DFT results

gaseous HfBr2, name: hafnium dibromide by binary-encounter-Bethe (BEB) theory on Hartree-Fock orbitals with an ωB97M-V threshold (remark: not checked against measurements; Hartree-Fock's electronic state may differ from DFT's; spin-contaminated) → σ_ion (total, electron impact, 10 eV) 0.489 Å², σ_ion (total, electron impact, 12 eV) 1.13 Å², σ_ion (total, electron impact, 15 eV) 3.60 Å², σ_ion (total, electron impact, 20 eV) 6.99 Å², σ_ion (total, electron impact, 30 eV) 10.6 Å², σ_ion (total, electron impact, 50 eV) 12.7 Å²
electron-attachment-induced cleavage of vapor-phase FeBr2(CO) into neutral FeBr(CO) and the atomic bromine anion by r2SCAN-D4//ωB97X-D3(BJ) (remark: not checked against measurements) → 0 K thermochemical threshold energy -0.53 eV
Ni2Si (Pnma), unsupported 0.18-nm-thick nanosheet with (010) faces, made, thickness 1 ML, temperature 300 K, current direction [100] by PBEsol on rescaled r2SCAN geometries (remark: not checked against measurements) → ballistic-limit G/W 2.75 G₀/nm, ballistic conductance per unit cross-sectional area 1.16 ×10¹⁵ S/m², (G_bal/A)/(G_bal/A)_bulk 1.69, (σ/τ)/(σ/τ)_bulk at equal constant τ 1.85, ratio of majority-spin to total ballistic conductance 64 %
the gas-phase dissociation AlMe(SiH3)⁺ → Al(SiH3) + CH3⁺ by ωB97M-V//ωB97X-D3(BJ) (remark: not checked against measurements) → ΔE_diss(0 K) 5.64 eV
bare Co(0001), ordered monolayer of the thiol C8H18S (R-SH → RS* + ½ H2, R = octyl), 3.81 molecules per nm², 1 per cell by rev-vdW-DF2 (remark: this kind of calculation missed its lab check) → SAM thickness (uncoated surface's top atom to molecules' top atom, H atoms excluded) 8.8 angstrom
Al(CH3CH(CH2)CH3)3I adsorbed on a (110)-oriented, aluminum-terminated Al3Ti substrate by RPBE//rev-vdW-DF2 (remark: the same calculation in rev-vdW-DF2 missed its lab check) → formation energy referenced to solid Al and gas-phase CH4, HI and H2 8.78 eV
Si–Cl bond-breaking reaction in water between HF and the Si(SiH3)3–Cl cluster model of halogen-etched Si, 3 added explicit waters, c(etchant) = 1 mol/L, along the associative path by ωB97M-V/C-PCM//B3LYP-D4 (remark: this method missed its lab check; rough, as its top isn't a saddle; a lower path may exist) → free energy of activation ΔG_act (25 °C, max. rise from reactants or any prior minimum) 64.0 kJ/mol, log10(k_Eyring/s⁻¹) per bond at 25 °C with 1 mol/L etchant 1.6
gaseous SiMe3(OEt), name: ethoxytrimethylsilane by B2GP-PLYP-D3(BJ)//ωB97X-D3(BJ) (remark: not checked against measurements) → ionization energy without geometry relaxation 9.85 eV, adiabatic ionization energy 9.10 eV
O-atom loss on electron ionization of gaseous POF3 (products: PF3⁺ + O + 2 e⁻) by r2SCAN-D4//ωB97X-D3(BJ) (remark: not checked against measurements) → 0 K thermochemical threshold energy 16.70 eV
the gas-phase dissociative electron attachment e⁻ + FeF2 → FeF + F⁻ by r2SCAN-D4//ωB97X-D3(BJ) (remark: not checked against measurements; a ground state's spin is unsure) → 0 K thermochemical threshold energy 2.46 eV
single H2S molecule on freestanding graphene with a pore formed by removing one six-carbon ring and substituting N for the 6 edge atoms by HSE06-D3(BJ) on r2SCAN+rVV10 geometries (remark: r2SCAN+rVV10 missed its lab check on the few such cases measured; the molecule can also react with the sheet; partly strain, at r2SCAN+rVV10's lattice constant) → E_TS − E_sheet − E_gas for permeation 1.03 eV
loss of one H atom from adsorbed CH3C(O)CHCHCHCHCH to the Mo(110) surface, leaving CH2C(O)CHCHCHCHCH* and H* by rev-vdW-DF2 (remark: not checked against measurements) → reaction energy E_rxn, non-interacting separate adsorbates -0.58 eV
gaseous CClI2⁻, singlet, anion of: chlorodiiodomethyl radical by ωB97X-D3(BJ) → zero-point vibrational energy 0.124 eV
atomic Cl adsorbate on Si-terminated t-MoSi2(112) with 4.8 preadsorbed Si/nm², 1.24 nm² surface supercell by rev-vdW-DF2 (remark: an adsorbed state may be short-lived) → total net Bader charge summed over the adsorbate atoms -0.74 e, Δφ on adsorption 0.14 eV, highest harmonic vibrational frequency of the adsorbate 301 cm^-1
amorphous InGaZnO4 (cooled at 3 K/ps), O atom (bonded to 1 In, 2 Ga and 1 Zn; 2.74 Å from the defect) at an O vacancy holding two H (charge 0; as two H on metals; the missing O was bonded to 1 In, 1 Ga and 2 Zn; nearest metals Ga at 1.9 Å, Zn at 2.2 Å, In at 2.4 Å, Zn at 2.5 Å and Ga at 3.5 Å) by HSE06 on r2SCAN geometries (remark: such values missed their lab check; a learned potential made the glass) → ¹⁷O quadrupolar coupling constant C_Q -4.24 MHz
Al,Ga-codoped polar orthorhombic (Pca2_1) ZrO2 with Al on 6.25% and Ga on 6.25% of the cation sites and compensating vacancies on 3.12% of the O sites, zero stress, one Zr28Al2Ga2O62 special quasirandom structure (SQS) by LDA (remark: not checked against measurements; the polar phase is strongly distorted) → cell parameter a 5.191 angstrom, lattice constant b 4.993 angstrom, lattice parameter c 5.020 angstrom
SiO2, Si primary knock-on atom (PKA), α-quartz prototype, PKA CN = 4 (O), N = 180 atoms, T = 0 K, v_0 along [0.5 0.5 -1 -0.51], 36° to a PKA→neighbor bond, impact parameter b = 0.7 Å for O 3.4 Å downrange, E_PKA = 39.1 eV, single run by RPBE on r2SCAN geometries (remark: not checked against measurements) → maximum potential energy along the trajectory relative to the perfect crystal 27.67 eV
hydrogen-passivated germanium (111) surface, reaction Si2H6(g) + H* → SiH3* + SiH4(g) (exchange with a surface group; the molecule's Si atom gives one of its own H atoms to the leaving group, and takes the surface's) at a surface Ge atom, surface cell area 1.25 nm² by r2SCAN+rVV10 → zero-point vibrational energy (ZPVE) correction to the barrier height, measured from the adsorbed state -0.03 eV, change in the transition-state energy on including ZPE, versus separated reactants -0.01 eV, zero-point vibrational energy (ZPVE) correction to the adsorption energy of the reactant before it reacts 0.02 eV, zero-point energy correction to the reaction energy from the separated reactants to the separated products 0.00 eV
gas-phase reaction Zn(OEt)2 + NH3 → Zn(NH2)(OEt) + EtOH by r2SCAN-D4//PBE0-D3(BJ) (remark: not checked against measurements) → enthalpy of reaction at 298 K 19.0 kJ/mol
antipolar orthorhombic (Pbca) ZrO2 doped with 6.25 cat.% Sc, charge-compensated by oxygen vacancies on 1.56% of the O sites, ε_xx = ε_yy = -3% referred to the polar phase's (001) plane, this phase's own lowest-energy orientation, one SQS realization, Zr30Sc2O63 by r²SCAN (remark: not checked against measurements) → total energy relative to the ferroelectric orthorhombic (Pca2_1) film -76.9 meV per formula unit
AlN glass, reaction Al-N + HF → Al-F + H-N of one molecule with one Al-N bond, at one 1.86 Å bond picked for a low product, with the attacked Al bonded to 4 N, and the leaving N to 4 Al at angles of 94°, 101° and 139° to the bond by PBE0-D3(BJ) on r2SCAN+rVV10 geometries (remark: the same calculation in r2SCAN+rVV10 missed its lab check on reaction energies; a learned potential made the glass; other bonds change too; the search is unsure in glasses with a metal; the molecule falls apart with no barrier; the attacked bond doesn't fully break) → ΔE_rxn (vs. free molecule + empty glass, negative = favourable) -2.69 eV
amorphous In-Ga-Zn oxide (In:Ga:Zn = 2:1:2), In atom (bonded to 6 O at 2.13 to 2.46 Å), defect-free, quenched sample 1 by r2SCAN with semicore states (remark: such values missed their lab check, which had only other elements; a learned potential made the glass) → quadrupole coupling constant C_Q of ¹¹⁵In 128 MHz
Ca-for-Li substitution at a (11-20)-plane 180° domain wall in the R3c phase of LiNbO3, Y-type domain wall, defect charge +1, position (0.25, 0.25, 0.25) referred to the paraelectric parent's rhombohedral cell, one defect per 82 Å² in the wall plane by r2SCAN on r2SCAN+rVV10 geometries (remark: not checked against measurements; uncorrected for its images' field, which can attract the wall) → energy of attraction between the defect and the domain wall (negative if they repel) 0.033 eV, abs(E_domain 1 − E_domain 2) of the defect 0.001 eV
elementary step Mo(NH2)(CO)* → Mo(NH)(CO)* + H* on β-Mo2N(001) (Mo/N termination) by rev-vdW-DF2 (remark: this method missed its lab check) → energy barrier for the surface reaction from the adsorbed initial state 1.29 eV